Simulation summary

r2SCAN+rVV10 predicts that polar orthorhombic (Pca21) HfO2 with Y on 3.12% of the cation sites and Ta on 3.12% of the cation sites (stress-free, one quasi-random Hf30YTaO64 cell) has a direction-averaged clamped-strain static permittivity of 21.3, a static dielectric tensor component ε_11 at fixed strain, with 1 along the long axis a of 19.0, a strain-clamped static dielectric constant ε_bb of 23.2 and an ε_cc(0) at fixed strain, c being the polar axis of 21.7. rev-vdW-DF2 gives a layer of adsorbed SiCl on silicon-terminated NiSi2 (111) (1.15 nm² cell) (remark: not checked against measurements; the surface itself rearranges) an E_f/adsorbate (mean) at 6.9 per nm², gas references SiH4, HCl and H2 of -1.18 eV and an E_f/adsorbate (mean) at 7.8 per nm², gas references SiH4, HCl and H2 of -1.14 eV. PBEsol ΔSCF on r2SCAN geometries predicts that the Cu interstitial (Cu_i) in m-HfO2 (charge -1, atom: O with 1 Cu at 1.95 Å and 3 Hf at 2.14 to 2.18 Å, 2.0 Å from the defect) (remark: such values missed their lab check) has an O 1s BE shift referenced to the same crystallographic site in the pristine host of 0.21 eV and an O 1s BE shift referenced to the mean over O sites in the pristine host of -0.03 eV. RPBE + dilute-defect thermodynamics gives Si on Ru's site in Ru2Si [Pnma] (site of multiplicity 4 and symmetry .m., lowest such form found) (remark: not checked against measurements) an effective formation energy at 300 °C in the stoichiometric crystal of 1.00 eV, an apparent defect formation energy at 300 °C, 0.2 at.% excess Ru of 2.00 eV and an apparent defect formation energy at 300 °C, 0.2 at.% excess Si of -0.01 eV. HSEsol predicts that As on Si's site next to B on Si's site in α-quartz SiO2 [P3221] (in its lowest form at each charge) (remark: not checked against measurements) has a defect relaxation volume in charge state +1 at E_F = E_VBM of -23.3 Å^3 and a relaxation volume ΔV_rel of the +1 charge state, Fermi energy at the conduction band edge of -6.6 Å^3. r2SCAN with semicore states gives a Zn atom (bonded to 4 O at 1.89 to 2.27 Å) in amorphous InGaZnO4 of low density (5.24 g/cm³) (defect-free, quenched sample 7) (remark: such values missed their lab check; a learned potential made the glass) a C_Q(⁶⁷Zn) of 37.7 MHz. r2SCAN with half a core hole gives an O atom (neighbours Ga at 1.82 Å (which has 4 O), Zn at 1.89 Å (4 O), Zn at 1.94 Å (4 O)) in amorphous In-Ga-Zn-O (In:Ga:Zn = 1:1:4) (defect-free, quenched sample 4, 1 eV broadening, energy scale calibrated to ZnO's measured peak) (remark: such values missed their lab check; a learned potential made the glass) an O K-edge absorption onset at a cross section of 0.25 Mb of 531.92 eV, an O K-edge XAS intensity-weighted average energy (IWAE, 528–548 eV) of 539.11 eV, an O K-edge NEXAFS peak position (1st of 2) of 536.9 eV and an O K-edge NEXAFS peak energy (2nd peak out of 2) of 538.8 eV. HSE06 on r2SCAN geometries predicts that an O atom (bonded to 2 In, 1 Ga and 1 Zn; 3.92 Å from the defect) at interstitial H (charge +1; as a hydroxyl; nearest metals Zn at 2.3 Å, In at 2.6 Å, In at 2.6 Å, Zn at 2.6 Å and In at 3.0 Å) in amorphous In-Ga-Zn-O (In:Ga:Zn = 4:2:3) (remark: such values missed their lab check; a learned potential made the glass; the structure isn't a minimum in HSE06; includes a lasting rearrangement of the glass) has a ¹⁷O quadrupolar coupling constant C_Q of 3.45 MHz. ωB97M-V/SMD//B3LYP-D4 gives the first transition state in the aqueous cleavage of the Si-N bond of Si(NH2)3-N(SiH3)2 (a cluster model of silicon nitride) by water (helped by H3PO4) (3 further explicit waters, etchant at 1 mol/L, associative path; at this point: Si-O forms) a Wiberg bond index of the Si–N bond to the leaving group of 0.73, a q_IAO(central Si) of 1.71 e, a leaving-nitrogen IAO charge of -1.33 e and a Wiberg bond order of the Si–O bond being formed of 0.17. ωB97M-V//ωB97X-D3(BJ) gives the gas-phase electron-impact dissociative ionization SnCl3(OCH2CF3) + e⁻ → SnCl2(OCH2CF3)⁺ (rearranged) + Cl + 2e⁻ (remark: not checked against measurements) a thermodynamic threshold energy at 0 K of 11.71 eV. r2SCAN+rVV10//rev-vdW-DF2 predicts that dissociation of adsorbed CH2CHC into CHCHC* and H* on Al-terminated RuAl(100) (remark: not checked against measurements) has a reaction energy E_rxn, non-interacting separate adsorbates of 0.62 eV. PBEsol predicts that magnesium-doped ZnO, hexagonal BN-like polymorph with planarity enforced, 33.3% cation-site doping (clamped to the wurtzite phase's (0001) plane at -1% biaxial strain, one quasi-random Zn32Mg16O48 cell) (remark: not checked against measurements) has a unit-cell parameter a of 3.212 Å and a unit-cell parameter c of 4.841 Å. scalar-relativistic CCSD(T) gives an isolated neutral Ru–Re atom pair (lowest electronic state found, head-on collision, by centre-of-mass energy) (remark: not checked against measurements; lacks spin-orbit coupling, which matters here) a closest-approach distance at 10 eV of 1.540 Å and a closest-approach distance at 30 eV of 1.378 Å. RPBE//rev-vdW-DF2 predicts that atomic H adsorbed on Ni-terminated δ-Ni2Si(100) (axes b < a < c) (remark: the same calculation in rev-vdW-DF2 missed its lab check) has a formation energy w.r.t. H2 gas of -0.18 eV. r2SCAN+rVV10 predicts that WF6 on bare CoSi2(111) terminated by a Si-Co-Si trilayer (coverage 0.91 per nm², intact) (remark: at best metastable, as a reacted form is lower in r2SCAN+rVV10) has a shortest adsorbate-surface W(ads)···Si(surf) contact (non-bonded) of 4.07 Å and a largest change in W–F bond distance upon adsorption of 0.009 Å. transition-state theory on rev-vdW-DF2//r2SCAN+rVV10 gives the reaction O-H* + Hf(MeCp)2Me(OMe) → O-Hf(MeCp)2(OMe)* + CH4 (Hf(MeCp)2Me(OMe) = methoxo(methyl)bis(methylcyclopentadienyl)hafnium) on hydroxylated m-ZrO2(-111) with 4.5 bridging OH/nm² (1.33 nm² cell, gas at 10 Pa) (remark: this method missed its lab check on sticking probabilities; includes a rearrangement of the surface; other bonds change too; with estimated vibrations) a log10 of the site-normalised net rate (s⁻¹) at 150 °C, parallel reactions not considered of 3.0, a log10 of the site-normalised net rate (s⁻¹) at 250 °C, parallel reactions not considered of 1.6, a log10 of the site-normalised net rate (s⁻¹) at 350 °C, parallel reactions not considered of 0.7 and a log10 of the site-normalised net rate (s⁻¹) at 450 °C, parallel reactions not considered of 0.0. transition-state theory on HSE06-D3(BJ)//r2SCAN+rVV10 gives the reaction Ru(tmm)(CO)3 → Ru(tmm)(CO)2* + CO (Ru(tmm)(CO)3 = tricarbonyl(trimethylenemethane)ruthenium) at a full inhibitor layer of ethanol (bound by EtOH + OH* → C2H5O* + H2O; 5.4 per nm²), less one molecule per cell, on amorphous Al2O3 with 7.2 OH per nm² (1.11 nm² cell, gas at 10 Pa) (remark: not checked against measurements; a product has no bond to the surface, and might desorb; no saddle was found; one patch of a glass that a learned potential made; the products lie above the transition state; the slab has a lower form; with estimated vibrations) a log10 of the site-normalised net rate (s⁻¹) at 150 °C, parallel reactions not considered of -22.4, a log10 of the site-normalised net rate (s⁻¹) at 250 °C, parallel reactions not considered of -18.0 and a log10 of the site-normalised net rate (s⁻¹) at 350 °C, parallel reactions not considered of -14.9. transition-state theory on CCSD(T)//PBE0-D3(BJ) predicts that the gas-phase reaction WO2F2 + NH3 → WO2F(NH2) + HF (remark: not checked against measurements; the barrier from the reactants' complex may be much higher) has a log10(k′/s⁻¹), with k′ the pseudo-first-order rate constant at 100 Pa co-reactant and 200 °C of -1.1, a log10(k′/s⁻¹), with k′ the pseudo-first-order rate constant at 100 Pa co-reactant and 300 °C of -0.5 and a log10(k′/s⁻¹), with k′ the pseudo-first-order rate constant at 100 Pa co-reactant and 400 °C of 0.0. CCSD(T)//ωB97X-D3(BJ) gives gaseous LaO(OH) (name: hydroxooxolanthanum) (remark: not checked against measurements) a first vertical ionization energy of 8.60 eV, an adiabatic IE of 8.30 eV, an EA_vert of 0.66 eV, an adiabatic electron affinity (EA_a) of 0.66 eV and an anion vertical electron detachment energy (VEDE) of 0.77 eV. rev-vdW-DF2 gives adsorbed AlHBr on Al-terminated Al3Ta(110) (remark: this method missed its lab check) an energy of formation from Al(s) and HBr(g) of -1.70 eV. ωB97M-V with measured sublimation enthalpies gives the reaction Ru(dmpd)2(g) + 3/2 (CH3)3CNH2(g) → Ru(s) + 37/4 C2H4(g) + 3/2 HCN(g) (dmpd: 2,4-dimethylpentadienyl) (remark: this method missed its lab check) an enthalpy of reaction at 298 K of 7.34 eV. r2SCAN+rVV10 gives one Pt atom on free-standing graphene with a 555-777 divacancy (remark: this method missed its lab check) an E_sheet + E_free atom − E_sheet+atom at the most stable site of 2.71 eV, a transition-state energy relative to the isolated atom, for passage through the sheet of 0.16 eV, a lowest-energy-site energy with respect to bulk platinum of 3.40 eV, a transition-state energy for passing through the sheet, relative to bulk Pt of 6.27 eV, an energy of the lowest-energy site referenced to the adatom on the pristine sheet of -0.96 eV and a transition-state energy for passing through the sheet, relative to an adatom on the pristine sheet of 1.91 eV. HSE06//r2SCAN+rVV10 gives the removal of one surface atom as AlBr3(g) on previously adsorbate-free (10-10) face of AlN loaded with 6.5 HBr per square nanometer (0.93 nm² cell) (remark: not checked against measurements; an upper bound) a removal energy of the most easily removed site found, with surface species providing any ligands of 3.66 eV. HSE06 predicts that wurtzite GaN with Sb on 25% of the cation sites (stress-free, one quasi-random Ga36Sb12N48 cell) (remark: not checked against measurements) has a κ_⊥ (static, perpendicular to c, fixed strain) of 20.48 and a static dielectric constant along c at fixed strain of 17.27.